bare Si(001)-2×1 surface with one Ga atom buried just below the reaction site, reaction BH3(g) → BH2* + H* (dissociative adsorption) at the two atoms of one dimer (bare Si and bare Si), cell cross-section 2.36 nm² parallel to the surface by r2SCAN+rVV10 => length of the newly formed B-Si bond in the product 1.95 Å, length of the newly formed H-Si bond in the product 1.50 Å
otherwise H-passivated Si(001)-2×1 surface with non-rebonded SB steps, reaction BH3(g) → BH2* + H* (dissociative adsorption) at two neighbouring atoms of a step's edge (bare Si and bare Si), cell cross-section 4.73 nm² parallel to the surface by r2SCAN+rVV10 => length of the newly formed B-Si bond in the product 1.95 Å, length of the newly formed H-Si bond in the product 1.49 Å
unrelaxed (coherent) Si0.75Ge0.25(001)-(2×1) layer with the in-plane lattice of Si, −1.0% strain, H-terminated surface, reaction BH3(g) + H* → BH2* + H2(g) (exchange with a surface group; the two bonds swap partners) at a surface Si atom, cell cross-section 2.36 nm² parallel to the surface by r2SCAN+rVV10 (remark: one random arrangement of the alloy; other bonds change too) => length of the newly formed B-Si bond in the product 1.92 Å